DFT results

## monoclinic NaO2Br(010) surface [No. 14], 11.3 Å thick
WC results
electron affinity χ: 2.18 eV

## tetragonal Li2O(100) surface [No. 136], 10.7 Å thick
r2SCAN meta-GGA results
electron affinity χ: 0.80 eV